Compound, Space group, Case, Functional, Remark, Result
Ta3N5, Cmcm, "Sn on Ta's site, on the 8f site with 6 N neighbours at a mean 2.09 Å", r2SCAN with HSE06 band edges, this method missed its lab check, maximum stable charge state 3 e; lowest charge state that is stable -1 e
CuAu-I GaAlAs2, -, "Au_i, ordered alloy", HSE06, a lower state may be missing; this method missed its lab check, maximum stable charge state 1 e; lowest charge state that is stable -1 e
ZB InP, -, Au_i, DD-RSH-CAM, a lower state may be missing; this method missed its lab check, maximum stable charge state 1 e; lowest charge state that is stable 0.00 e
wurtzite CdSe, P63mc, interstitial Zn, HSE06, a further charge may be stable; a lower state may be missing; the guest may have taken a host atom's site; this method missed its lab check, maximum stable charge state 2 e
ScAl7N8, #8, "Mg_Sc, ordered alloy", HSE06, a further charge may be stable; not checked against measurements, maximum stable charge state 0.00 e; lowest charge state that is stable -1 e
2H-MoTe2, P63/mmc, As on Te's site, r2SCAN+rVV10 with HSE06 band edges, a further charge may be stable; this method missed its lab check, maximum stable charge state 0.00 e; lowest charge state that is stable -1 e
substitutional Ge on the Mo site in freestanding 2H-MoSe2 monolayer, -, -, HSE06, -, "highest stable charge state 1 e; stable charge state, min. -2 e"
rhombohedral Sb2Te3, R-3m, Ta on Sb's site, HSE06, a further charge may be stable; a charge may not be stable; this method missed its lab check, maximum stable charge state 2 e
α-Al2O3, -, Ca_Al, HSE06, a lower state may be missing; the carriers may be the host's own; a charge may not be stable; a further charge may be stable; not checked against measurements, maximum stable charge state 1 e
wurtzite CdS, #186, Mo_i, DD-RSH-CAM, a lower state may be missing; a further charge may be stable; this method missed its lab check, maximum stable charge state 3 e; lowest charge state that is stable 0.00 e
tungstenite (WS2), #194, Cr_i, DD-RSH-CAM, a lower state may be missing; this method missed its lab check, maximum stable charge state 2 e; lowest charge state that is stable 0.00 e
GaAl7N8, #8, "Sb_Al, atomically ordered alloy, substitution at the 4b Wyckoff site, 4 neighbouring N atoms, average site–N distance 1.89 Å", HSE06, a further charge may be stable, maximum stable charge state 2 e; lowest charge state that is stable -2 e
ZrO2, #29, "N_O, substitutional site 4a, first coordination shell 3 × Zr and 1 × O, average site-to-neighbour distance 2.23 Å", r2SCAN with HSE06 band edges, a further charge may be stable; a charge may not be stable; the carriers may be the host's own; this method missed its lab check, maximum stable charge state 5 e
Bi on Mo's site in free-standing monolayer 2H-MoS2, -, -, HSE06, -, "highest stable charge state 1 e; stable charge state, min. -1 e"
cubic BAs, F-43m, interstitial P, DD-RSH-CAM, a lower state may be missing; this method missed its lab check, maximum stable charge state 1 e; lowest charge state that is stable -1 e
B1 MgO, -, Br_O, DD-RSH-CAM, a further charge may be stable; this method missed its lab check, maximum stable charge state 1 e; lowest charge state that is stable 0.00 e